Simulation summary

## Br2IRb (R-3m)
SCAN results
computed direct band gap: 2.476 eV

## ordered SnSe0.5Te0.5 (Cm), under uniaxial strain of +0.5% in the [100] direction
r²SCAN+rVV10 results
directionally averaged hole effective mass (harmonic mean): 0.169 m_0
strain energy: 0.107 meV per atom
uniaxial stress (+ tensile, − compressive): 0.259 GPa